| Crystal | System | Functional | Remark | ²⁷Al C_Q [MHz] | Integrated spin magnetization in the atom's Voronoi volume [electrons] |
|---|---|---|---|---|---|
| AlN (aluminum nitride) | C–C defect pair (C_N–C_N), charge +1, spin 1/2, about Cs symmetry, nucleus: Al with 3 N at 1.87 to 1.90 Å and 1 C at 2.04 Å, 2.04 Å from the atom with the most spin, mean of 2 alike | DD-PBE0 on HSE06 geometries | this charge is never the stable one | 7.13 | 0.050 |
| α-Al2O3 | Y–N defect pair (Y_Al–N_O), charge 0, spin 1/2, about C1 symmetry, nucleus: Al with 5 O at 1.86 to 2.01 Å and 1 N at 1.99 Å, 1.99 Å from the atom with the most spin | PBEsol on HSE06 geometries | - | -4.89 | 0.001 |